Computed values

Sn3Si4Ge7 in R3, rhombohedral, Vac_Ge (q = 0) (site 2 of 3), 28-atom cell by r²SCANh (remark: doubtful: a label or description may not fit the structure that was computed) → net spin moment of the cell 2 μB, largest spin moment on one atom 0.177 μB
CuC2N3 in Cmcm, Pd substituting for Cu, 1 in 6 by r²SCAN+D3(BJ) (remark: doubtful) → net spin moment of the cell 1 μB, largest spin moment on one atom 0.704 μB
FeSeO3F in P2_1/c, monoclinic, Vac_Se (q = 0), 48-atom cell by r²SCAN+rVV10 (remark: not the ground state) → net spin moment of the cell 40 μB, largest spin moment on one atom 4.085 μB
Sn3GeSi2 in I-4m2, neutral Sn vacancy (next to 4 Si), 30-atom cell by HSE06 (remark: doubtful) → net spin moment of the cell 0.251 μB, largest spin moment on one atom 0.166 μB
RbCrCl3 in C2/c, monoclinic, Vac_Cl (q = 0) (site 3 of 3), 40-atom cell by GAM (remark: not the ground state) → net spin moment of the cell 33 μB, largest spin moment on one atom 4.027 μB
Hf2ZrSn2Se10 in P-3m1, trigonal, Vac_Se (q = 0) (site 4 of 5), 45-atom cell by rVV10 (remark: doubtful: the moment doesn't fit the electron count, so bands are partly filled on this k-mesh) → net spin moment of the cell 1.386 μB, largest spin moment on one atom 0.252 μB
TiSn3S6Se2 in P3m1, Sb substituting for Sn (site 3 of 3), 1 in 12 by r²SCAN+D3(BJ)-ATM (remark: doubtful: the moment doesn't fit the electron count, so bands are partly filled on this k-mesh) → net spin moment of the cell 0.778 μB, largest spin moment on one atom 0.106 μB
MgMn5O8 in I-4m2, tetragonal, Mo_Mn (site 1 of 2), 1 in 10 by SCAN+rVV10 (remark: not the ground state) → net spin moment of the cell 41 μB, largest spin moment on one atom 4.464 μB